Calculated properties

With PBEsol, we obtain for Sr8ZnBi5 (I-4) a DOS near EF (about ±0.4 eV) of 0.410 states/eV per atom.

With r2SCAN, we obtain for ordered SnGe₀.₅Si₁.₅N₄ (Cc, No. 9) a mean bond length at the Ge site for 4-fold coordination of 1.823 angstrom and a mean bond length at the Sn site for 4-fold coordination of 2.030 angstrom.

With r2SCAN, we obtain for ScAg₅ (Amm2, No. 38) a cell volume per atom of 17.9 A^3/atom.

With GAM, we obtain for the Mg₂PdGa₃(101̄0) surface (P6₃/mmc, No. 194) (4.5 Å film) (remark: doubtful: it includes the strain energy of another functional's geometry) an E_surf of 0.79 J m-2.

With PBEsol+U, we obtain for neutral v_V in scheelite-type scandium vanadate (24-atom cell) a total magnetization of the cell of 4.999 Bohr magnetons and a largest atomic spin magnetic moment of 0.795 Bohr magnetons.

Calculations on Ga_Ti (11-fold site) in omega-phase titanium (1 in 36) with HSE06 yield a DOS near EF (about ±0.4 eV) of 0.623 states/eV per atom.

Calculations on Cs₂NiCl₅ (I4mm, No. 107) with PBEsol (remark: without LO-TO splitting) yield an ω_max(Γ) of 358 cm⁻¹.

Calculations on Al₂Ga₂Se₃S₂ (Cm, No. 8) with AM05 (remark: doubtful: it includes the strain energy of another functional's geometry) yield a heat of formation of -0.60 eV atom⁻¹.

Calculations on the Ru₃Ni(112̄0) surface (P6̄m2, No. 187) (6.7 Å film) with r2SCAN yield a computed bandgap of 0.00 eV.

Calculations on ZrPd14Bi (P4/mmm) with SOGGA yield a DOS near EF (about ±0.4 eV) of 1.069 states/eV per atom.

With vdW-DF2, we obtain for D019 WIr₃ (P6₃/mmc, No. 194) a heat of formation of -0.31 eV atom⁻¹.

With r2SCAN, we obtain for IrNiO4 (I41md) an a of 6.231 angstrom and a cell parameter along the c axis of 6.120 angstrom.